Calculated properties

Q: What does r2SCAN+rVV10 give for the reaction O-Sn(OMe)3* + NH3 → O-Sn(NH2)(OMe)2* + MeOH (co-reactant's ligand exchange; following O-H* + Sn(OMe)4 → O-Sn(OMe)3* + MeOH; the grafted Sn is bonded to one O and one OH of the surface) on α-cristobalite SiO2(101) with 4.9 single silanols per nm² (1.63 nm² cell) (remark: this method missed its lab check on barriers)?
A: The barrier height ΔE‡ referenced to the adsorbed reactant state is 0.70 eV, the transition-state energy relative to the separated reactants is -0.48 eV, the backward activation energy from the adsorbed product complex is 0.03 eV and the overall E_a (max. rise from any state to a later state, incl. desorption) is 1.69 eV.